Computed values

compound & symmetry & method & S-wave velocity of the polycrystalline material [km s⁻¹] & Debye temperature derived from elastic moduli [K] \\
\hline
InGa4N5 & Imm2, No. 44 & PBEsol & 3.801 & 549.0 \\